Crystal, Symmetry, Functional, Valence band effective density of states N_v at 300 K [per cm³], ΔE to next VB (same spin) [eV], E_VBM − E_VBM(opposite spin) [eV]
CoFe3V2P6O24, "P1, no. 1", r2SCAN+U, 1.1e+21, 0.16, 0.02
PuPbAg2Br8, "P-1, no. 2", r2SCAN+rVV10, 1.8e+20, 0.17, 0.01